DFT results

Calculations on BiNi2Te (space group P-6m2) with r2SCAN+rVV10 yield a shear modulus G of 44 GPa and a Young's modulus of 116 GPa.